Q: What does PBEsol on HSE06 geometries give for a Si dangling bond (backed by three C) with N in place of the Si (charge +1; spin moment 1 μB; 1.2 Å into the 4H-SiC from the interface at the Si face (0001) of 4H-SiC; nearest its centre are N at 0.0 Å, C at 1.5 Å and C at 1.5 Å) in a stack of SiO2 on the polar faces of 4H-SiC (remark: atoms' shifts narrowly missed their lab check; one small model of the interface)?
A: The initial-state contribution to the defect-induced C 1s binding-energy shift ΔEB of an individual atom 1.5 Å from the defect center (algebraically 3rd highest of 3 distinct shifts at that distance) is 2.20 eV, the defect-induced C 1s core-level binding energy shift (initial-state approximation, single atom at 1.5 Å from the defect centre, 2nd highest in value of 3 groups there) is 2.34 eV, the defect-induced C 1s core-level binding energy shift (initial-state approximation, single atom at 1.5 Å from the defect centre, highest-valued of 3 groups there) is 2.43 eV, the initial-state shift in the 2p binding energy of one silicon atom caused by the defect centered 2.7 Å away is 0.50 eV, the defect-induced ΔEB(Si 2p) (initial state, averaged over 2 atoms 2.8 Å from the defect center) is 0.59 eV and the initial-state shift in the 2p binding energy of one silicon atom caused by the defect centered 2.9 Å away is 0.53 eV.

Q: What does HSE06 on r²SCAN geometries give for an H atom (of a hydroxyl; nearest O at 0.969 and 2.32 Å; its O has Ga at 2.08 Å (which has 6 O), In at 2.11 Å (5 O), In at 2.46 Å (5 O)) at interstitial H (charge -1; as a hydroxyl; nearest metals In at 2.4 Å, Ga at 2.5 Å, Ga at 2.7 Å, In at 2.8 Å and In at 2.8 Å) in a-In–Ga–Zn–O with cation ratio In:Ga:Zn = 1:4:1 (remark: such values missed their lab check, which had only other elements; a learned potential made the glass; metals trap two of the electrons, and in HSE06 such forms are almost never as stable as charge +1; includes a lasting rearrangement of the glass)?
A: The NQCC C_Q for ²H is 0.289 MHz and the EFG asymmetry parameter η is 0.05.

Q: What does HSE give for the Y-Y pair (Y_Al–Y_Al) in α-Al2O3 (R-3c, No. 167) (ground-state structure at each charge state q) (remark: not checked against measurements)?
A: The (0/-) level relative to the valence band maximum is 7.88 eV, the ∂(ε(0/-1) − E_VBM)/∂P is 21 meV/GPa and the pressure coefficient of the (0/-1) transition level relative to the conduction band, as depth below the CBM is 30 meV/GPa.

Q: What does r²SCAN with a full core hole give for an O atom (neighbours Ga at 1.88 Å (which has 5 O), Zn at 1.95 Å (4 O), In at 2.11 Å (6 O); 2.21 Å from the defect) at an O vacancy (charge +2; the missing O was bonded to 1 In and 2 Ga; nearest metals Ga at 2.1 Å, Ga at 2.2 Å, In at 2.8 Å, In at 3.4 Å and In at 3.5 Å) in a-In–Ga–Zn–O with cation ratio In:Ga:Zn = 3:1:1 (remark: such values missed their lab check; a learned potential made the glass)?
A: The chemical shift of the O K absorption edge onset vs. the same atom with the defect absent is 0.06 eV and the centre-of-gravity shift of the O K-edge absorption spectrum with respect to the same atom in the defect-free cell is -0.28 eV.

Task: estimate the LAK on r²SCAN geometries result for an O atom (bonded to 1 In, 2 Ga and 1 Zn; 3.58 Å from the defect) at interstitial H (charge -1; as a hydroxyl; nearest metals In at 2.5 Å, Zn at 2.6 Å, In at 2.7 Å, In at 2.7 Å and Zn at 2.8 Å) in amorphous In-Ga-Zn oxide (In:Ga:Zn = 1:2:1) (remark: such values missed their lab check; a learned potential made the glass; it may ionize in a larger cell; metals trap two of the electrons, and in HSE06 such forms are almost never as stable as charge +1; includes a lasting rearrangement of the glass).
Answer: ¹⁷O quadrupole coupling C_Q (eQV_zz/h) 2.70 MHz

Q: What does r²SCAN+rVV10 give for a surface P atom (bonded to In, and to F and Cl of the adsorbate; 1.8 Å above the adsorbate-free surface's top heavy atom) beside reacted ClF3 (split into Cl (on In and P), 2 × F (on In) and F (on P)) on clean InP(110) (coverage 0.68 × 10¹⁴ cm⁻²) (remark: other products may be lower)?
A: The interatomic distance between bonded P and In atoms is 2.63 Å, the phosphorus–fluorine bond distance to the adsorbate is 1.61 Å and the phosphorus–chlorine bond distance to the adsorbate is 2.16 Å.

Q: What does optB88-vdW//rev-vdW-DF2 give for the reaction Ti(CH3CH(CH3)O)4(g) + 4 SiH2I2(g) → TiSi2(s) + 2 SiI4(g) + 4 CH3C(CH3)O(g) + 6 H2(g) (remark: this method missed its lab check, putting depositions too far uphill)?
A: The electronic energy change of the reaction, ΔE is 5.74 eV, the thermodynamic driving force as ΔG of reaction at 200 °C, each gas at 1 bar is 0.58 eV, the thermodynamic driving force as ΔG of reaction at 300 °C, each gas at 1 bar is -0.33 eV and the thermodynamic driving force as ΔG of reaction at 400 °C, each gas at 1 bar is -1.24 eV.

Q: What does r²SCAN+rVV10 give for OH adsorbed on bare Si(111), with adatoms and rest atoms (2×2) (coverage 0.65 per nm², intact) (remark: this method missed its lab check; the gap nearly closes, so it's sensitive to the cell and method)?
A: The adsorption energy, negative when adsorption is favourable is -4.46 eV.